Simulation summary

- TiHfCN (R3m), S dopant on a C site, 1 out of 7: PET-MAD-S 1.6 (machine-learned potential) substitutional energy 0.2 eV
- Y₂Zn₁₇ (R3̄m), Ni dopant on a Zn site (14-fold site), 2.94% Ni-doped: r2SCAN electronic DOS in a window of about ±0.4 eV centered on the Fermi energy 0.284 states/eV per atom
- WMoSe₂Te₂ (P6̄m2), neutral antisite Mo on the W sublattice, biaxially strained by -0.75% in the (0001) plane (ordered-cell indices), supercell of 24 atoms, chemical potentials of the pure elements: MACE-MPA-0 (machine-learned potential) (remark: doubtful: it includes the strain energy of another functional's geometry) energy of formation -0.5 eV
- Zn₂AsBr (P2): PBEsol a 7.013 Å, b-axis length 4.101 Å, c-axis lattice parameter 9.368 Å, mass per unit volume 5.280 g/cm^3, mean distance to the closest neighbouring atom 2.405 Å, cell angle beta (conventional cell) 90.00 degrees